beta-Ga2O3 (C2/m), interstitial N, charge +3, atom: Ga with 5 O at 1.89 to 2.04 Å, 4.1 Å from the defect
functional: r2SCAN ΔSCF
remark: such values missed their lab check, which had only other elements; metastable, as the same atoms form a lower defect
Ga 2p BE shift referenced to the same crystallographic site in the pristine host: 1.29 eV
Ga 2p core-level binding energy shift relative to the average over Ga sites in the perfect crystal: 1.25 eV
Ga 2p initial-state CLS vs. the equivalent site in defect-free bulk: 1.35 eV
core-hole screening component of the gallium 2p XPS chemical shift vs. the same crystallographic site in the defect-free crystal: -0.06 eV

α-cristobalite SiO2(101) slab with single (Q3) silanols at a coverage of 4.9 nm⁻², C atom (bonded to 3 H and Al; C-Al 1.99 Å; one of 2 alike) of intact adsorbed AlMe3, at a coverage of 0.61/nm²
functional: PBEsol ΔSCF on r2SCAN+rVV10 geometries
remark: its lab check passed, but had no case like this
C 1s core-electron binding energy (CEBE) from the adsorbate-free substrate's vacuum level on a scale anchored to one measured line: 288.60 eV

RhAl (Pm-3m), self-supporting film (orientation (110), thickness 2.32 nm), 11 monolayers, 300 K, transport along [1-10]
functional: RPBE on rescaled r2SCAN geometries
remark: not checked against measurements
conductance per unit width in the ballistic limit: 10.7 G₀/nm
ballistic conductance per unit cross-sectional area: 0.354 ×10¹⁵ S/m²
(G_bal/A)/(G_bal/A)_bulk: 0.843
conductivity relative to bulk at the same constant relaxation time: 0.739

vacancy-compensated Ni-doped Pca2₁ ZrO2, Ni on 3.12% of cation sites and vacancies on 1.56% of O sites, fully relaxed, single Zr31NiO63 SQS
functional: HSE06 hybrid DFT
remark: not checked against measurements
bulk modulus K (VRH): 201 GPa
Hill average of the shear modulus, μH: 101 GPa

a single Cu adatom on Cu(100) with Mn in a quarter of its top layer
functional: DFT (PBEsol)
remark: not checked against measurements; the added element's arrangement is assumed
lowest-barrier direction's hop activation energy: 0.620 eV
activation energy for adatom exchange with a surface atom: 0.941 eV

anatase TiO2 with 2 Si for Ti in 8 formula units, one quasi-random cell, stress-free, space group C2/m, the ideal anatase cell's axes a ≤ b, single domain at 0 K and fixed strain
functional: DFT (PBEsol)
remark: the same calculation in r2SCAN+rVV10 missed its lab check
avg. static dielectric constant κ: 30.9
static k-value in the a direction: 34.2
static dielectric constant along b: 34.6
static relative permittivity along the c axis: 23.8

polar orthorhombic (Pca21) ZrO2 with N on 3.12% of the anion sites and H on 3.12% of the anion sites, fully relaxed Zr32O60N2H2 supercell
functional: DFT (PBEsol)
remark: not checked against measurements
one third of the trace of the optical dielectric tensor: 5.67

LuPd2Si2 (I4/mmm)
functional: PBEsol + Boltzmann transport
remark: the same calculation in r2SCAN missed its lab check
ρa(295 K), phonon-limited: 23.0 μΩ·cm
ρph along the c axis at 295 K: 9.61 μΩ·cm
direction-averaged phonon-limited resistivity at 295 K: 15.7 μΩ·cm

Li7Sn2 (Cmmm), r2SCAN-relaxed structure, c < a < b
functional: HSE06 + Boltzmann transport with a constant relaxation time
remark: the same calculation in r2SCAN missed its lab check on Hall coefficients for a constant mean free path; a component's sign depends on the scattering that is assumed; so anisotropic that a polycrystal's value can lie far from the mean
low-field Hall coefficient R0 for H ∥ a at T = 295 K: -6.25 ×10⁻¹⁰ m³/C
normal Hall coefficient at 295 K (low field along b, negative for n-type conduction): 1.34 ×10⁻¹⁰ m³/C
initial slope dρ_H/dB of the ordinary Hall resistivity at 295 K for B ∥ c (negative if electron-like): -15.7 ×10⁻¹⁰ m³/C
orientationally averaged weak-field ordinary Hall coefficient at 295 K: -6.88 ×10⁻¹⁰ m³/C

HfZrO4 (P-1), interstitial Ta, an ordered alloy, in the growth that favours it most, with chemical potentials relative to the elements of 0 eV for Ta
functional: r2SCAN with HSE06 band edges
remark: a lower state may be missing; an unsure finite-size correction; not checked against measurements
formation energy at the VBM for charge state +5: -10.97 eV
formation energy at the VBM for charge state +4: -8.85 eV
defect formation energy at mid-gap: 1.91 eV

shorted FeCAP made of (001)-oriented Pca21 HfO2 and (111)-oriented, nitrogen-terminated NbN electrodes, 8-cation-layer film, NaCl-type NbN coherently strained to it, single domain, atomically abrupt interfaces, cubic fluorite as the polarization reference
functional: r2SCAN+rVV10
remark: not checked against measurements; an electrode reconstructed
out-of-plane electric field Ez inside the film (negative if antiparallel to P): 5.9 MV/cm

amorphous InZnO_x (In/Zn = 1/3), O atom (bonded to 1 In and 3 Zn; 3.27 Å from the defect) at an O vacancy holding two H (charge +2; as one H on metal and a hydroxyl; the missing O was bonded to 1 In and 3 Zn; nearest metals Zn at 1.9 Å, Zn at 1.9 Å, In at 2.4 Å, Zn at 2.5 Å and Zn at 3.0 Å)
functional: r2SCAN meta-GGA
remark: not checked against measurements; a learned potential made the glass; without the cell's charged background, about 0.2 eV higher per unit of positive charge; with the core hole its sign may differ
initial-state oxygen 1s core-electron binding energy minus its mean value in the film without defects: 0.08 eV
initial-state oxygen 1s core-electron binding energy minus that of the same atom without the defect: 0.07 eV